Within r2SCAN+rVV10, the band of the bend of OH bonded to two Zr (the highest in wavenumber of 3 such; 3 modes per cell) at the reacting site before the step O-H* + MoO2Cl2 → O-MoO2Cl* + HCl on hydroxyl-covered monoclinic ZrO2(001) with 7.5 bridged OH groups per nm² (1.1 nm² cell) (remark: such values missed their lab check in r2SCAN+rVV10) is found to have a mean harmonic wavenumber weighted by IR intensity of 1032 cm⁻¹ and a harmonic frequency of the deuterated isotopologue (D replacing H) of 749 cm⁻¹.

The band of the bend of CH bonded to two C and Hf (mixed with the Si-O stretch of OH bonded to Si; the 5th highest in wavenumber of 6 such; 5 modes per cell) at the reacting site after the step O-H* + HfCp2Cl2 → O-Hf(C5H5)2Cl* + HCl on α-cristobalite SiO2(101) surface with 4.9 single silanol groups per nm² (1.6 nm² cell) was studied in rev-vdW-DF2 (remark: not checked against measurements; the product may have lower forms), where its per-cell infrared absorption intensity for light polarized normal to the surface equals 150 km/mol.

a single Fe atom adsorbed on Rh(100) was studied in RPBE (remark: the same calculation in r2SCAN+rVV10 missed its lab check on barriers), where its activation energy for adatom hopping along the easiest direction equals 0.800 eV and its activation energy for adatom exchange with a surface atom equals 1.159 eV.

Within HSE06 on r2SCAN geometries, an O atom (bonded to 2 In and 2 Zn at 1.95 to 2.22 Å) in amorphous InZnO_x (In/Zn = 2/1) (defect-free, quenched sample 8) (remark: such values missed their lab check; a learned potential made the glass) is found to have a ¹⁷O QCC (C_Q) of 2.51 MHz.

Within r2SCAN+rVV10, a parallel bilayer of MgBr2 with its upper layer shifted 5/6 of the cell's long diagonal from AbC CaB stacking (sites lettered from the bottom, anions in capitals, AbC AbC is at 1/3) (remark: not checked against measurements) is found to have a ΔE_stack vs. AbC AbC of 32.72 meV per unit cell and a van der Waals gap (distance between facing atomic planes) of 3.642 Å.

Within rev-vdW-DF2, the reaction Ir(C2H4)(Cp)* → Ir(Cp)* + C2H4* on Ir(100) (remark: this method puts whole depositions too far uphill; an adsorbate's ring lies on the surface, and has nearly left its metal) is found to have a surface reaction energy ΔE, each adsorbate in its own cell of -0.28 eV.

O trapped at a vacancy of Mo in Mo2C (space group Pbcn) (O next to 5 Mo and 2 C, including the vacancy's formation, O taken from O2 gas, removed Mo referred to the pure element) was studied in RPBE on rescaled r2SCAN geometries (remark: not checked against measurements; a lower form may have been missed), where its solution energy without ZPE correction equals 1.45 eV and its ZPE-corrected solution energy (ZPE from r2SCAN) equals 1.49 eV.

Within DFT-PBEsol, a 3-atom Zn cluster on bare InP(110) (unreacted with the surface) (remark: the same calculation in r2SCAN+rVV10 missed its lab check; may include a change of the surface itself) is found to have an E(heaped or upright) − E(flat-lying) of 0.76 eV.

layered hexagonal (held flat) GaN with Li on 4.17% of the cation sites and Ti on 8.33% of the cation sites (stress-free, one quasi-random Ga42Ti4Li2N48 cell) was studied in r2SCAN+rVV10 (remark: not checked against measurements), where its a lattice parameter equals 3.321 Å and its c equals 4.630 Å.

rhombohedral (R3m) InGaZnO4 in which 6.25% of the Zn is replaced by Y ([Y] = 7.7×10²⁰ cm⁻³) (crystal with Ga and Zn in separate layers, periodic array of neutral dopants, at the undoped r2SCAN lattice, no spin-orbit coupling) was studied in DFT-r2SCAN (remark: not checked against measurements), where its Fermi level position with respect to the conduction band edge (EF − Ec) equals 0.983 eV.

Within r2SCAN ΔSCF on r2SCAN+rVV10 geometries, a surface O atom (bonded to 2 Hf, and to Hf of the adsorbate; 0.5 Å below the adsorbate-free surface's top heavy atom; one of 2 alike) beside the adsorbed product of the step O-H* + (O)2HfCl2* → (O)3HfCl* + HCl (earlier: HfCl4 binds at O-H and loses Cl as HCl, then the grafted group loses Cl as HCl to another O-H) on hydroxylated monoclinic HfO2(001), with 7.6 bridging OH per nm² (coverage 0.95 per nm²) (remark: its lab check passed, but had no case like this; the product may have lower forms) is found to have a binding energy Eb of the oxygen 1s level with respect to the vacuum level of the surface without adsorbates (calibrated to one measured line) of 535.30 eV, an O 1s BE shift from the substrate signal of 0.00 eV, an initial-state contribution to the O 1s core-level shift relative to the substrate peak of -0.14 eV and a final-state (screening) contribution to the O 1s binding energy shift from the substrate line of 0.14 eV.

Within r2SCAN on HSE06 geometries, the W_{Hf}-Ga_{Hf} complex in HfZrO4 (space group Pc, #7) (polar orthorhombic phase, Hf and Zr in alternate (001) planes, charge -1, spin 1, about C1 symmetry, nucleus: O with 1 W at 2.05 Å, 1 Hf at 2.11 Å and 1 Zr at 2.15 Å, 2.05 Å from the atom with the most spin) (remark: in a test radical the isotropic part was over 25% off the all-electron value) is found to have a ¹⁷O Fermi contact term of -1.83 MHz and an electron–nuclear dipolar coupling constant T for ¹⁷O (A∥ = A_iso + 2T) of 1.98 MHz.

Within RPBE on r2SCAN geometries, Fe_{C} in HfC (space group Fm-3m, #225) (rich limits set by the pure elements or spontaneous vacancies, ignoring other compounds) (remark: not checked against measurements) is found to have a Fe impurity formation energy in the Hf-rich limit, referenced to bulk Fe of 4.39 eV and a Fe impurity formation energy in the C-rich limit, referenced to bulk Fe of 5.51 eV.

Within DFT-r2SCAN, an O atom (bonded to 2 Ga at 1.76 to 1.83 Å) in Ga2O3 in the amorphous state (defect-free, quenched sample 5) (remark: such values missed their lab check; a learned potential made the glass) is found to have a ¹⁷O QCC (C_Q) of 5.75 MHz and a quadrupolar asymmetry parameter ηQ of 0.80.

Within DFT-PBEsol, an isolated V adatom on Cl-passivated Si(111) with one Cl per top-layer Si atom (remark: the same calculation in r2SCAN+rVV10 missed its lab check on metal adatoms; the adatom is metastable, as it's lower once it enters or rearranges the surface) is found to have an adatom binding energy relative to the free atom (negative = bound) of -3.972 eV.

The reaction HfI4* → HfI4(g) at the added Hf atom (originally bonded to 6 F) on HfF4(100) with a single extra HfF4 formula unit (1.52 nm² cell) was studied in r2SCAN+rVV10 (remark: not checked against measurements), where its energy to desorb the etch product equals 1.35 eV.

Within DD-RSH-CAM, Gd on Al's site in InAl3P4 (space group P-43m) (an ordered alloy) is found to have a shortest Gd–P separation, defect charge 0 of 2.70 Å and a distance of the Gd atom from the lattice site, charge 0 of 0.03 Å.

Within DFT-HSE06, the O_{i}-Ge_{Al} complex in alpha-Al2O3 (charge 0, spin 1/2, about C1 symmetry, nucleus: Ge with 6 O at 1.83 to 2.03 Å, part of the defect, 2.77 Å from the atom with the most spin) (remark: this charge is never the stable one; the isotropic part lacks core polarization) is found to have a ⁷³Ge isotropic HF parameter a of 8.64 MHz and an anisotropic ⁷³Ge hyperfine coupling constant b (A∥ = a + 2b) of 0.22 MHz.

Ru(CH2CHCHCH2)(CO)3(a) → Ru(CH2CHCHCH2)(CO)2(a) + CO(a) on Ru(0001) precovered with 7.5 × 10¹⁴ NH/cm² (1.59 nm² cell) was studied in r2SCAN+rVV10//rev-vdW-DF2 (remark: the same calculation in rev-vdW-DF2 missed its lab check on clean surfaces' barriers; the layer has a lower arrangement that the search missed), where its saddle-point energy with respect to the gaseous reactant equals -3.23 eV.

Within r2SCAN with HSE06 band edges, Pd_{In} in InAl7N8 (space group Cm, #8) (an ordered alloy) is found to have a highest stable defect charge state of 2 e.

The O_{C}-Mg_{C} complex in cubic diamond (C) (charge -1, spin 1/2, about Cs symmetry, nucleus: O with 2 C at 1.42 Å and 1 Mg at 1.75 Å, part of the defect, 2.06 Å from the atom with the most spin) was studied in DD-PBE0 on HSE06 geometries, where its ¹⁷O Fermi contact term equals -194 MHz, its electron–nuclear dipolar coupling constant T for ¹⁷O (A∥ = A_iso + 2T) equals -12.8 MHz, its CQ(¹⁷O) equals -12.4 MHz and its Voronoi spin population of the atom equals 0.090 electrons.

Within DFT-r2SCAN, an O atom (bonded to 1 Ga and 3 Zn; 2.14 Å from the defect) at interstitial H (charge -1; as a hydroxyl; nearest metals Zn at 2.4 Å, Zn at 2.4 Å, Zn at 2.5 Å, Ga at 2.6 Å and Zn at 2.8 Å) in amorphous GaZnO_x (Ga/Zn = 1/5) (remark: not checked against measurements; a learned potential made the glass; metals trap two of the electrons, and in HSE06 such forms are almost never as stable as charge +1; without the cell's charged background, about 0.2 eV higher per unit of positive charge; with the core hole its sign may differ) is found to have an initial-state ΔBE(O 1s) vs. the O mean in the defect-free film of 0.23 eV and an O 1s binding energy shift in the initial-state approximation, relative to the same atom without the defect of 0.09 eV.

Within ωB97M-V//r2SCAN+rVV10, the etch step (*N)2(*NH)Si(NH2) + HF(g) + MeOH(g) → (*N)2(*NH)SiF + CH3OH(g) + NH3(g) (HF replacing NH2, with MeOH as the proton's relay) on Si3N4(0001) (β phase) covered by NH2 at 6.0 per nm² and NH at 6.0 per nm² (1.50 nm² cell) (remark: not checked against measurements; a proton is already shared or passed in the adsorbed state; other bonds change too) is found to have a coadsorption energy of the two molecules before reaction (negative = bound) of -1.29 eV.

the reaction Hf(NH2)(Cp)* → Hf(NH2)* + (Cp)* on Hf/N-terminated HfN(100) was studied in harmonic transition-state theory on rev-vdW-DF2 (remark: this method missed its lab check on barriers; the saddle has no imaginary mode on a rigid slab; close to its periodic image, so may depend on the cell's size; DFT didn't follow the whole path), where its log10 of the forward rate constant in s⁻¹ at 200 °C equals -6.0, its log10 of the forward rate constant in s⁻¹ at 300 °C equals -2.7, its log10 of the forward rate constant in s⁻¹ at 400 °C equals -0.3 and its log10 of the reverse rate constant in s⁻¹ at 300 °C, per site at unit coverages equals 7.6.

Within LAK on r2SCAN geometries, Al-doped wurtzite CdSe (P6₃mc) with Al on 1.39% of the Cd sites (2.4×10²⁰ cm⁻³) (periodic array of neutral dopants, at the undoped r2SCAN+rVV10 lattice, no spin-orbit coupling) (remark: not checked against measurements) is found to have a ratio of doped to pristine band group velocity at the Fermi level, with supercell folding corrected for of 1, a fraction of spectral weight remaining in the unfolded band at the Fermi surface (FS) of 98 %, an Al band character at EF of 0.7 % and a projection of the pristine host band onto the atom the dopant replaces, at the Fermi surface of 0.7 %.

Ta_{i} in GaAl3P4 (space group P-43m, #215) (an ordered alloy) was studied in G0W0@r2SCAN + r2SCAN relaxation energies (remark: a lower state may be missing; spin-orbit coupling matters here, and is left out; less sure for a partly filled d or f shell; a charge may not be stable; not converged with the cell's size; not checked against measurements), where its E(0/-) - E_VBM equals 2.47 eV.

The Si_{Al}-Hf_{Al} complex in AlN (charge -1, spin 1/2, about Cs symmetry, nucleus: N with 3 Al at 1.86 to 1.89 Å and 1 Hf at 2.11 Å, 2.11 Å from the atom with the most spin, mean of 2 alike) was studied in DFT-HSE06, where its p contribution to the site's PAW-sphere spin magnetisation equals 0.011 electrons.

Within HISS, H interstitial (H_i) near the interface, o-Hf0.5Zr0.5O2(100) on a-Al2O3 (1.4 Å into the amorphous Al2O3 from interface 1, bonded to 1 O at charge +1, bonded to 1 Hf + 1 Zr at charge -1) (remark: one site in one model; shallow levels aren't counted; its depth differs with its charge) is found to have an equilibrium defect charge state for EF at the orthorhombic Hf0.5Zr0.5O2 VBM of 1 e and a lowest-formation-energy charge state at the CBM of orthorhombic Hf0.5Zr0.5O2 of -1 e.

Within DD-PBE0 on HSE06 geometries, Os on In's site in bixbyite In2O3 (space group Ia-3) (charge +2, spin 3/2, on the In site with 6 O at a mean 2.18 Å, about S6 symmetry, nucleus: O with 1 Os at 1.97 Å and 3 In at 2.24 to 2.33 Å, 1.97 Å from the atom with the most spin, mean of 6 alike) is found to have a ¹⁷O Fermi contact term of -2.28 MHz, an electron–nuclear dipolar coupling constant T for ¹⁷O (A∥ = A_iso + 2T) of 3.13 MHz, a CQ(¹⁷O) of -3.59 MHz and a Voronoi spin population of the atom of 0.108 electrons.

A Cl atom (bonded to Ga of the surface) of reacted Si2Cl6 (split into Cl4Si2 (on Ga and N) and 2 × Cl (on Ga)) on bare (10-10) face of GaN (coverage 1.01 per nm²) was studied in r2SCAN on r2SCAN+rVV10 geometries (remark: other products may be lower), where its Cl Bader charge (ground state) equals -0.64 e, its Bader atomic charge q(Cl) in the core-hole final state, hole charge counted equals 0.07 e and its adsorbate Bader electron gain in the core-hole state (overstates charge transfer) equals 0.25.

Within DFT-r2SCAN, the V_{Zn}-W_{In} complex in InGaZnO4 (space group P2/m, #10) (with its cations ordered, on the In site with 6 O neighbours at a mean 2.19 Å, net spin 1 μB at charge +2 and 0 μB at charge +1) (remark: one charge would lose its carrier to a band; this method missed its lab check) is found to have an E(2+/+) - E_VBM of -0.26 eV and an E_CBM - E(2+/+) of 2.05 eV.

C-on-Si substitution near the SiO2/4H-SiC interface in polar-face model 3 (3.2 Å into the 4H-SiC from interface 1, the Si face, (0001), of 4H-SiC against SiO2, at a site bonded to 4 C) was studied in HISS (remark: one site in one model; shallow levels aren't counted), where its stable charge state at the VBM of 4H-SiC equals 1 e and its equilibrium defect charge with EF aligned to the bottom of the conduction band of 4H-SiC equals -1 e.